Compound  Space group  Case  Functional  Result  measured
rutile (titanium(IV) oxide)  -  -  WC  calculated minimum direct band gap 1.863 eV  smallest direct gap 3.2 eV (rutile)
NbMoRuCo  Pmmm  +1.2% biaxial strain in the (001) plane  DFT (PBE)  lattice parameter a 3.762 Å; lattice parameter b 3.969 Å; length of lattice vector c 3.890 Å; crystallographic density Dx 9.976 g/cc; avg. NN distance rNN 2.706 Å; distance from cobalt to the closest atom in its first coordination shell 2.706 Å  -
monoclinic HfW2Si6  C2/m, monoclinic  in the W2MoSi6 lattice  DFT (PBE)  avg. NN distance rNN 2.588 Å; average distance from the Hf site to its 10 nearest neighbors 2.680 Å  -
orthorhombic AlB3Sb4  Imm2, orthorhombic  -  PBE+D3(BJ)  crystallographic density Dx 4.969 g/cc; avg. NN distance rNN 2.226 Å; lattice parameter a 3.876 Å; lattice parameter b 13.65 Å; length of lattice vector c 6.902 Å; average first-shell bond length around the Sb site 2.231 Å  -